Calculated properties

Q: What does DFT-LDA give for W3MoSe8 (P-6m2)?
A: The hole mass (harmonic mean over directions) is 0.942 m_e.

Q: What does DFT-LDA give for SnHfO3 (R-3, rhombohedral) (+3% biaxial strain in the (0001) plane) (remark: doubtful: it relaxed to a cell whose proportions differ from the given one's by over 8%)?
A: The hole mass (harmonic mean over directions) is 0.729 m_e, the energy relative to the unstrained cell is 17.26 meV/atom and the mean in-plane stress, positive in tension is 5.770 GPa.

Task: estimate the GLLB-SC result for Na3SbS3 (R3c).
Answer: hole mass (harmonic mean over directions) 1.242 m_e

Q: What does DFT (PBEsol) give for GaScAl2O6 (Pmma, orthorhombic) (Pmma order with 67% unlike pairs) (remark: doubtful)?
A: The hole mass (harmonic mean over directions) is 1.359 m_e.

Q: What does AM05 give for Mg2TiGeO6 (R3, rhombohedral) (-2.4% biaxial strain in the (10-10) plane) (remark: doubtful)?
A: The hole mass (harmonic mean over directions) is 1.434 m_e.

Q: What does DFT-LDA give for PbMgSe2 (Cm, monoclinic) (remark: doubtful: the gap is so narrow that the bands may be inverted)?
A: The hole mass (harmonic mean over directions) is 0.118 m_e.

Q: What does DFT (PBE) give for KScBr4 (Cmmm, orthorhombic) (+4.5% shear strain between [001] and [100])?
A: The hole mass (harmonic mean over directions) is 2.694 m_e, the energy relative to the unstrained cell is 3.667 meV/atom and the shear stress is 0.708 GPa.

Q: What does rev-vdW-DF2 give for 1T-HfSe2 (+1.5% biaxial strain in the (0001) plane)?
A: The hole mass (harmonic mean over directions) is 0.479 m_e, the energy relative to the unstrained cell is 4.845 meV/atom and the mean in-plane stress, positive in tension is 1.997 GPa.

Task: estimate the DFT (PBEsol) result for KNaNb2O6 (R3, rhombohedral) (remark: doubtful).
Answer: hole mass (harmonic mean over directions) 1.736 m_e

Task: estimate the PBE+D3(BJ) result for Mo4S7Se (P3m1, trigonal) (at 1 GPa).
Answer: hole mass (harmonic mean over directions) 0.868 m_e

Task: estimate the DFT (PBE) result for TiSi3O8 (C2, monoclinic) (remark: doubtful).
Answer: hole mass (harmonic mean over directions) 4.149 m_e

Q: What does DFT (PBEsol) give for Ga4InN5 (R-3m, rhombohedral) (+1% biaxial strain in the (0001) plane)?
A: The hole mass (harmonic mean over directions) is 0.641 m_e, the energy relative to the unstrained cell is 3.185 meV/atom and the mean in-plane stress, positive in tension is 4.994 GPa.

Task: estimate the DFT (r2SCAN) result for LuYGa2O6 (Imm2, orthorhombic) (on the lattice of LuYAl2O6) (remark: doubtful).
Answer: hole mass (harmonic mean over directions) 0.870 m_e

Q: What does DFT (r2SCAN) give for cuprite (Cu2O) (+2.4% biaxial strain in the (110) plane)?
A: The hole mass (harmonic mean over directions) is 0.429 m_e, the energy relative to the unstrained cell is 2.098 meV/atom and the mean in-plane stress, positive in tension is 1.081 GPa.
Experimentally, unstrained Cu2O (Pn-3m) has a hole mass of 0.7 m_e.

Task: estimate the revPBE result for YGaAlN3 (P1).
Answer: hole mass (harmonic mean over directions) 1.249 m_e

Task: estimate the r²SCAN+rVV10 result for BaBi2HfO6 (R32, rhombohedral).
Answer: hole mass (harmonic mean over directions) 0.498 m_e

Task: estimate the DFT (PBEsol) result for Cu4InGa3O8 (P-3m1, trigonal) (-1% biaxial strain in the (10-10) plane) (remark: doubtful).
Answer: hole mass (harmonic mean over directions) 2.977 m_e

Task: estimate the DFT (PBE) result for t-ZrO2 (+3.38% shear strain between [110] and [001]) (remark: doubtful).
Answer: hole mass (harmonic mean over directions) 1.510 m_e

Task: estimate the SCAN result for SnGeSe2 (Pmn21, orthorhombic) (-0.8% biaxial strain in the (010) plane).
Answer: hole mass (harmonic mean over directions) 0.212 m_e

Task: estimate the DFT (PBEsol) result for Li2PbZrSe4 (Pmm2, orthorhombic) (remark: doubtful: the gap is so narrow that the bands may be inverted).
Answer: hole mass (harmonic mean over directions) 0.460 m_e

Q: What does DFT (PBE) give for BaPbZr2O6 (P4/mmm, tetragonal) (-1.5% uniaxial strain along [110]) (remark: doubtful)?
A: The hole mass (harmonic mean over directions) is 1.570 m_e.

Task: estimate the DFT (PBE) result for a two-dimensional (2D) nanosheet of MoWS4 (+4.5% uniaxial strain in its plane, at right angles to a shortest lattice vector, other dimensions held).
Answer: hole mass (harmonic mean over directions) 1.857 m_e, energy relative to the unstrained cell 22.50 meV/atom and uniaxial stress, positive in tension 5.362 N/m

Q: What does GFN1-xTB (tight binding) give for BN (P-6m2, hexagonal) (+1% biaxial strain in the (0001) plane) (remark: doubtful)?
A: The hole mass (harmonic mean over directions) is 1.897 m_e.

Q: What does WC give for Rb2K3Cl5 (C2/m) (remark: doubtful)?
A: The hole mass (harmonic mean over directions) is 1.311 m_e.